With SevenNet-0 (machine-learned potential), we obtain for CdCr2VO6 in R3, #146 a lowest ω_opt(Γ) (< 0 if imaginary) of 88.56 cm⁻¹.
With HSE03, we obtain for YGe2TaO8 in I-4m2, #119 (uniaxial strain ∥ [001]: +1.5%) a calculated VBM–CBM gap of 5.0 eV.
With PBEsol+D3, we obtain for SrCd2As2 in P-3m1 (remark: without LO-TO splitting) a highest Γ-point phonon frequency of 177 cm⁻¹.
With LDA, we obtain for Ga2SbAs in P-6m2, #187 (at the lattice parameters of Al2SbAs) a D(E) averaged from about 0.4 eV below to about 0.4 eV above E_F of 0.426 states/eV per atom.
Calculations on In7Te10 in R32, #155 (P = 6 GPa) with LDA yield a calculated min. direct gap of 0.773 eV.
Calculations on TiSi3NbC5 in P3m1, #156 with MACE-MPA-0 (machine-learned potential) yield a ΔE_f of -0.1 eV per atom.
With r2SCAN, we obtain for ScCoTiSi2 in C2/m, #12 ((100) biaxial strain, ε = +2%) an atomic volume of 15 Å³/atom.
With r2SCAN, we obtain for BaCaZn2Sn2 in Imm2, #44 (P = 2 GPa) an atomic volume of 27 Å³/atom.
With PBEsol+DMFT, we obtain for LaCoH5 in Immm, #71 (P = 4 GPa) a highest long-lived on-site d-electron moment in the paramagnetic (PM) phase of 0.201 μ_B, a maximum instantaneous local moment of a d shell of 1.309 μ_B and a quasi-particle mass in units of the bare band mass of 1.480.
With PBEsol, we obtain for LaTlTe2 in R-3m, #166 a harmonic average of the effective mass of holes over crystal directions of 0.252 mₑ, a G_VRH of 17.92 GPa, an E_VRH of 45.43 GPa, an elastic constant C11 of 55.06 GPa and an elastic constant C12 of 16.24 GPa.
With HSE06, we obtain for CuFeBi in P4/nmm (+1.6% uniaxial strain along [001]) a calculated VBM–CBM gap of 0.0 eV.
With PBEsol+SOC, we obtain for MnPtNi2 in P4/mmm (on the lattice of MnPtPd2) a magnetic moment of 1.3 Bohr magnetons per atom.
Calculations on ScAgO2 in P63/mmc, #194 (at the lattice parameters of LuAgO2) with r2SCAN yield a bulk modulus K of 80 GPa.
With LDA, we obtain for Mn6GaGe in P-6m2, #187 a D(E) averaged from about 0.2 eV below to about 0.2 eV above E_F of 1.699 states/eV per atom, a spin polarization near the Fermi level of -16.50 % and a largest atomic spin magnetic moment of 2.357 μ_B.
With rev-vdW-DF2, we obtain for AlB3N3As in P-6m2, #187 a ΔE_f of 1.8 eV per atom.
With LDA, we obtain for monoclinic barium bismuthate in C2/m, #12 (uniaxial strain ∥ [001]: +3%) a D(E) averaged from about 0.2 eV below to about 0.2 eV above E_F of 0.089 states/eV per atom, an elastic strain energy of 7.134 meV per atom and a tension-positive uniaxial stress of 4.806 GPa.
Calculations on MAX-phase Ti2GaN (under uniaxial strain of +1.6% in the [1-100] direction, other dimensions fixed) with r2SCAN yield a mean nearest-neighbour distance of 2.257 Å, a shortest bond length from Ti to its first coordination sphere of 2.084 Å and a largest Ti–ligand distance in the first coordination shell of 2.099 Å.
Calculations on SnSi4C in P3m1, #156 with rev-vdW-DF2 yield a ΔE_f of 0.3 eV per atom.
Calculations on SrScNi2Ga2 in P-3m1, #164 (at the lattice parameters of SrScPt2Ga2) with rev-vdW-DF2 (remark: doubtful: a control may not isolate what it is meant to, or may not be quite as described) yield a D(E) averaged from about 0.2 eV below to about 0.2 eV above E_F of 0.750 states/eV per atom.
Calculations on CGa4F6O in R3m, #160 (P = 1 GPa) with r2SCAN+D3(BJ) yield an atomic volume of 17 Å³/atom.
With r2SCAN, we obtain for BaCrF6 in R-3m, #166 (alternating spin-up and spin-down (10-10) planes) a largest atomic spin magnetic moment of 2.003 μ_B and an energy referenced to the state obtained from a ferromagnetic (FM) initial guess of 25.19 meV per Cr atom.
With r2SCAN+D3(BJ), we obtain for HfZr3STe7 in P3m1, #156 (P = 4.5 GPa) an a of 3.823 Å, a length of lattice vector c of 25.08 Å, a ρ of 7.206 g/cm3, a mean nearest-neighbour distance of 2.800 Å, a shortest bond length from S to its first coordination sphere of 2.548 Å and a largest S–ligand distance in the first coordination shell of 2.548 Å.
Calculations on a sheet of BiSbTe3 with PBEsol+D3(BJ) yield an ionization energy of 5.1 eV.
With PBEsol, we obtain for CaMn2Sn2 in I4/mmm, #139 (remark: not the ground state) a magnetic moment of 1.0 Bohr magnetons per atom.